{"formula": "LaYAl2O6", "sg": "#123", "xc": "r2SCAN meta-GGA", "effective mass of electrons [m₀]": 0.51}
{"formula": "Sc3InAlN5", "sg": "R3m", "xc": "r2SCAN meta-GGA", "effective mass of electrons [m₀]": 0.50}
{"formula": "C14Cl8S2", "sg": "P21/c", "xc": "DFT-LDA", "effective mass of electrons [m₀]": 1.35}
{"formula": "C14H12Cl6Si2", "sg": "#2", "case": "pressure: 0.5 GPa", "xc": "HSE06+D3", "remark": "doubtful", "effective mass of electrons [m₀]": 2.10}
{"formula": "CaAl2Po4", "sg": "#97", "xc": "DFT (PBEsol)", "effective mass of electrons [m₀]": 0.22}
{"formula": "BScN2", "sg": "#164", "xc": "r2SCAN meta-GGA", "effective mass of electrons [m₀]": 0.86}
{"formula": "paraelectric BaAl2O4", "case": "-1.2% biaxial strain parallel to (0001)", "xc": "mBJ", "effective mass of electrons [m₀]": 0.52}
{"formula": "In2TiBr2I4", "sg": "#12", "case": "with the lattice vectors of In2ZrBr2I4", "xc": "HSE06 hybrid DFT", "effective mass of electrons [m₀]": 1.46}
{"formula": "C4H4S2", "sg": "#4", "xc": "rVV10", "remark": "doubtful", "effective mass of electrons [m₀]": 4.35}
{"formula": "C6H11NSe5", "sg": "#1", "case": "pressure: 6 GPa", "xc": "rVV10", "effective mass of electrons [m₀]": 1.02}
{"formula": "NaAlTe2", "sg": "#122", "xc": "DFT-LDA", "effective mass of electrons [m₀]": 0.19}
{"formula": "TlGaF6", "sg": "#148", "case": "+1.5% biaxial strain parallel to (0001)", "xc": "optB88-vdW", "effective mass of electrons [m₀]": 0.63}
{"formula": "SrCa2PbTe4", "sg": "#10", "xc": "WC", "remark": "doubtful", "effective mass of electrons [m₀]": 0.24}
{"formula": "InAl2B2Sb4As", "sg": "#44", "xc": "r2SCAN meta-GGA", "effective mass of electrons [m₀]": 0.19}
{"formula": "cristobalite-type GeO2", "sg": "#92", "case": "uniaxially strained by -0.8% along [110]", "xc": "r2SCAN meta-GGA", "effective mass of electrons [m₀]": 0.44}
{"formula": "SrPb2Te3", "sg": "P-3m1", "xc": "mTASK", "effective mass of electrons [m₀]": 0.26}
{"formula": "LiBaCoH6", "sg": "F-43m", "xc": "WC", "effective mass of electrons [m₀]": 0.88}
{"formula": "C5H4As2O3Se2", "sg": "#2", "case": "pressure: 2 GPa", "xc": "r2SCAN+D3(BJ)", "effective mass of electrons [m₀]": 1.43}
{"formula": "ordered GeSe0.25Te0.75", "sg": "#6", "xc": "r2SCAN meta-GGA", "remark": "doubtful", "effective mass of electrons [m₀]": 0.17}
{"formula": "SrMg2O3", "sg": "#71", "xc": "mBJ", "effective mass of electrons [m₀]": 0.54}
{"formula": "SrPdS", "sg": "#109", "xc": "r2SCAN meta-GGA", "effective mass of electrons [m₀]": 0.14}
{"formula": "PbZnSSe", "sg": "#160", "case": "pressure: 2 GPa", "xc": "r2SCAN+rVV10", "effective mass of electrons [m₀]": 0.58}
{"formula": "Ga2SiSe", "sg": "#122", "xc": "PBEsol+D3", "remark": "doubtful", "effective mass of electrons [m₀]": 0.07}
{"formula": "cubic KMnCl3", "case": "-3% biaxial strain in (111), no Poisson relaxation", "xc": "HISS", "effective mass of electrons [m₀]": 0.36}
{"formula": "CsRbF4", "sg": "I41/amd", "xc": "r2SCAN meta-GGA", "remark": "doubtful", "effective mass of electrons [m₀]": 3.80}
{"formula": "alpha-B2O3", "sg": "#152", "case": "uniaxially strained by -3% along [0001]", "xc": "DFT (PBEsol)", "effective mass of electrons [m₀]": 1.66}
{"formula": "PbMgSn2SeS3", "sg": "Cm", "case": "on the lattice of PbCdSn2SeS3", "xc": "r2SCAN meta-GGA", "effective mass of electrons [m₀]": 0.31}
{"formula": "GaNbF8", "sg": "Cmmm", "xc": "r2SCAN+D3(BJ)", "remark": "doubtful", "effective mass of electrons [m₀]": 6.20}
{"formula": "Sr2Ca2SiGe", "sg": "Imma", "xc": "DFT (PBEsol)", "remark": "doubtful: the gap is so narrow that the bands may be inverted", "effective mass of electrons [m₀]": 0.35}
{"formula": "RbLiPb2S3", "sg": "#8", "xc": "DFT (PBEsol)", "effective mass of electrons [m₀]": 0.75}
{"formula": "HfSnPtS6", "sg": "P3m1", "xc": "rev-vdW-DF2", "effective mass of electrons [m₀]": 0.50}
{"formula": "CO2", "sg": "#60", "xc": "r2SCAN+D3(BJ)", "effective mass of electrons [m₀]": 0.71}